First-principles data

When a neutral vacant Ni site in Ga1 Ni1 Zn1 in P42/mmc (24 atoms/cell) is calculated with DFT (r2SCAN), the average nearest-neighbor outward relaxation at the defect site is -0.036 angstrom and the largest atomic shift in the host crystal is 0.074 angstrom.
We ran PBEsol+DMFT on the (11-20) surface of Sr2NiCuP2 in P-6m2 (5.9 Å film) and found that its maximum dynamically screened moment of a d shell in the paramagnetic state is 0.252 Bohr magnetons, its maximum equal-time d-shell moment is 0.973 Bohr magnetons and its quasiparticle mass enhancement is 1.421.
When a Pt2 Rh1(0 0 1) slab in I41/amd (11.6 Å thin film) is calculated with r2SCAN+rVV10 (remark: doubtful: it includes the strain energy of another functional's geometry), the surface formation energy is 2.8 J m⁻².
We ran DFT-PBEsol on substitutional Ir on the Sn site in rock-salt stannous telluride (substitution level 1/16) (remark: doubtful) and found that its total spin magnetic moment of the cell is 0.996 Bohr magnetons and its largest atomic spin magnetic moment is 0.249 Bohr magnetons.